Simulation summary

MS-PBEl run on orthorhombic Bi₂MgBa₂ (#36), (100) slab, t_film = 7.5 Å finished: calculated minimum vertical band gap = 0.334 eV
DFT (r2SCAN) run on orthorhombic Rh₆VTi₅ (#71), (010) slab, t_film = 10.3 Å finished: E_vac − EF = 4.07 eV